DFT results

Ba2H3I [P-3m1], (11-20) surface, 8.9 Å film | DFT-PBEsol | IP: 3.79 eV
monoclinic SnSeTe [C2/m, #12], (100) surface, slab thickness = 5.8 Å | DFT-HSE06 | IP: 5.61 eV
zircon-type scandium vanadate [I41/amd, #141], (110) surface, slab thickness = 12.0 Å | HISS | IP: 9.49 eV
tetragonal lithium tetraselenophosphate (Li3PSe4) [I-42m, #121] | DFT-HSE06 | heat of formation: -0.87 eV/atom
orthorhombic RaSrCdSb2 [Cmc21, #36] | DFT-r2SCAN | heat of formation: -1.04 eV/atom
triclinic Ti2SnS2SeTe3 [P1, #1] | MS-B86bl | electronic DOS in a window of about ±0.4 eV centered on the Fermi energy: 0.414 states/eV per atom
tetragonal uranium oxysulfide (UOS) [P4/nmm, #129], P replacing S (P_S), 1 of 8 replaced | optPBE-vdW | total magnetic moment per cell: 14.44 Bohr magnetons | largest local magnetic moment (spin contribution): 1.887 Bohr magnetons
tetragonal Ca2Au3InAl4 [P-4m2, #115], neutral Au vacancy (V_Au) (4-fold site), periodic cell with 30 atoms | DFT-PBEsol | electronic DOS in a window of about ±0.4 eV centered on the Fermi energy: 0.439 states/eV per atom
tetragonal Hf2WSi2 [P4/mbm, #127] | DFT-r2SCAN | electronic DOS in a window of about ±0.2 eV centered on the Fermi energy: 0.274 states/eV per atom
BaMgSiS4 [P21/m], neutral S vacancy (site 1 of 3), 28-atom cell | DFT-HSE06 | average outward movement of the atoms coordinating the defect site: -0.259 Å | greatest distance moved by any host atom: 0.419 Å
monoclinic Hg3Se2Te [Cc, #9], (010) surface, slab thickness = 13.3 Å | DFT-HSE06 (remark: doubtful: it includes the strain energy of another functional's geometry) | surface energy γ: 0.12 J/m^2
rhombohedral BaMg2Ag4Zn [R-3m, #166], (11-20) surface, slab thickness = 9.2 Å | DFT-PBEsol (remark: doubtful) | electronic DOS in a window of about ±0.2 eV centered on the Fermi energy: 0.466 states/eV per atom
Ge3Sb2SeTe5 [P1], Bi substituting for Ge (site 2 of 3), 1 in 9 | rVV10 (remark: doubtful) | substitution energy: -0.04 eV
TaNi3 [R-3m], (0001) surface, 12.8 Å film | r2SCAN+rVV10 | electronic DOS in a window of about ±0.2 eV centered on the Fermi energy: 0.396 states/eV per atom
Cs2PSe5 [P-1], neutral Se vacancy (site 5 of 5), 32-atom cell | DFT-HSE06 | computed maximum gap around the Fermi energy: 2.215 eV | computed occupied-unoccupied gap: 2.215 eV
CrFeCoGa [F-43m], (110) surface, 4.0 Å film | DFT-PBEsol | computed band gap: 0.00 eV